First-principles data

Fe₆RhIr [P4/mmm] / r²SCAN / computed band-gap energy (incl. SOC): 0.00 eV
MgPtSi [Pnma] / r²SCAN / computed band-gap energy (incl. SOC): 0.00 eV [expt.: MgPtSi (phase not stated): band gap = 0 eV (a metal, no gap)]